We ran r2SCAN on Y2C3 (I-43d) (+1.5% biaxial strain in the (001) plane) and found that its electronic density of states near the Fermi level (within about 0.4 eV) is 0.334 states/eV per atom, its strain-induced change in total energy is 5.277 meV/atom and its mean in-plane stress (negative in compression) is 3.991 GPa. When Ag2CuHgAs2S6 (P1, no. 1) is calculated with PBEsol, the electronic density of states near the Fermi level (within about 0.4 eV) is 0.375 states/eV per atom. When TaWCN (P-6, no. 174) is calculated with PBEsol, the electronic density of states near the Fermi level (within about 0.4 eV) is 0.152 states/eV per atom. When MoCo3Si8 (Cmmm, no. 65) is calculated with r²SCAN+rVV10, the electronic density of states near the Fermi level (within about 0.4 eV) is 0.422 states/eV per atom. We ran TPSS on ordered Ta0.5Nb0.5O2 (Pmmm, no. 47) and found that its electronic density of states near the Fermi level (within about 0.4 eV) is 0.414 states/eV per atom. We ran MS2 on Zr4Nb2CN5 (P-3m1, no. 164) and found that its electronic density of states near the Fermi level (within about 0.4 eV) is 0.270 states/eV per atom. When Ti8CN3 (C222, no. 21) (under 4 GPa) is calculated with LDA, the electronic density of states near the Fermi level (within about 0.4 eV) is 0.507 states/eV per atom. When ordered NiGe0.375Si0.625 (Cm, no. 8) is calculated with PBE, the electronic density of states near the Fermi level (within about 0.4 eV) is 0.286 states/eV per atom. When HfNb2TiSi8 (Cm) is calculated with LDA (VWN), the electronic density of states near the Fermi level (within about 0.4 eV) is 0.409 states/eV per atom. When Pb3Hg3S2Se4 (P4mm, no. 99) is calculated with PBEsol (remark: doubtful), the electronic density of states near the Fermi level (within about 0.4 eV) is 0.216 states/eV per atom. When Sr3HfMn2O9 (P4mm, no. 99) (-0.75% isotropic strain within the (001) plane) is calculated with r²SCAN+rVV10, the electronic density of states near the Fermi level (within about 0.4 eV) is 0.271 states/eV per atom and the largest single-site spin moment (m_max) is 2.760 Bohr magnetons. We ran PBE on hexagonal Mg2Ni (P6222) and found that its electronic density of states near the Fermi level (within about 0.4 eV) is 0.508 states/eV per atom.